{"formula": "InGaZnO4 (R3m) with Nb on 6.25% of the Zn sites (7.7×10²⁰ cm⁻³)", "case": "crystal with Ga and Zn in separate layers, periodic array of neutral dopants, at the undoped r2SCAN lattice, no spin-orbit coupling", "xc": "LAK on r2SCAN geometries", "remark": "not checked against measurements; dopant states pin the Fermi level, so the carrier count is an estimate", "mean energy of the second-lowest majority-spin Nb d level in the conduction band (above the valence band edge) [eV]": 5.31, "bottom of the second-lowest majority-spin Nb d level in the conduction band (above the valence band edge) [eV]": 5.23, "top of the second-lowest majority-spin Nb d level in the conduction band (above the valence band edge) [eV]": 5.44, "filling of the second-lowest majority-spin Nb d level in the conduction band [%]": 0.0, "share on Nb of the second-lowest majority-spin Nb d level in the conduction band [%]": 48}
{"formula": "bulk SnO2 (P42/mnm) in which Nb substitutes for 4.17 mol% of the Sn (dopant density 1.1×10²¹ cm⁻³)", "case": "periodic array of neutral dopants, at the undoped r2SCAN lattice, no spin-orbit coupling", "xc": "HSE06 on r2SCAN geometries", "remark": "not checked against measurements", "mean energy of the second-lowest majority-spin Nb d level in the conduction band (above the valence band edge) [eV]": 5.71, "bottom of the second-lowest majority-spin Nb d level in the conduction band (above the valence band edge) [eV]": 5.49, "top of the second-lowest majority-spin Nb d level in the conduction band (above the valence band edge) [eV]": 5.86, "filling of the second-lowest majority-spin Nb d level in the conduction band [%]": 0.0, "share on Nb of the second-lowest majority-spin Nb d level in the conduction band [%]": 72}